{"formula": "interstitial Cu at the Σ5 (210)[001] symmetric tilt grain boundary in diamond-cubic Si", "case": "charge 0, one solute atom per 0.99 nm²", "xc": "DFT-r2SCAN", "remark": "not checked against measurements", "E_seg,min (from a bulk Si interstitial site, negative if bound) [eV]": -0.43}